First-principles data

r2SCANh run on Li5O(O2)F [P3m1] finished: theoretical band-gap energy = 4.79 eV
r2SCAN+U run on MnTiF8 [C2/m] finished: theoretical minimum direct band gap = 2.09 eV
r2SCAN run on BaFe2P2 [I4/mmm] finished: compression modulus = 63 GPa
r2SCAN+U run on CrMoO3 [R-3] finished: ρ_calc = 6.02 g/cm^3, formation energy ΔEcp relative to the most competing phases = 2 meV per atom